According to GGA-PBEsol, Cl substituting for Al at the (112)[1-10] symmetric tilt grain boundary in θ-CuAl$_2$ (1.21 solutes per nm² of boundary) (remark: not checked against measurements; may include another fault beside the boundary; a lower structure may exist) has a lowest segregation energy relative to the same kind of site in bulk CuAl$_2$ (negative if bound) of -0.90 eV.